* silicon monotelluride (SiTe) (space group Cmc21), scheme: MBD-FI, parts: layers: HSE06+MBD-FI (on r2SCAN+rVV10's structures) HSE06+MBD-FI exfoliation energy 16.2 meV Å⁻²